First-principles data

Compound, Case, Method, "Restoring force acting on the outgoing fragment, t = 122.8 fs [eV/Å]", "Restoring force acting on the outgoing fragment, t = 157.3 fs [eV/Å]", "Restoring force acting on the outgoing fragment, t = 196.3 fs [eV/Å]", "Restoring force acting on the outgoing fragment, t = 236.8 fs [eV/Å]", "Restoring force acting on the outgoing fragment, t = 282.94 fs [eV/Å]"
"rearranged form of bare monoclinic HfO2(001), then modified (added HCl: 2.8 per nm²)", "recoil ejection of HfCl from the surface, outward-normal kick to HfCl (5× Hf-O surface bonds, Hf at −2.05 Å relative to the highest atom), 1.06 nm² cell area, 0 K, one trajectory, 17.85 eV recoil, fragment comprising the kicked atoms and ligands that remained bound to them, less any that dissociated", r2SCAN molecular dynamics, 3.08, 1.76, 0.38, 2.29, 0.34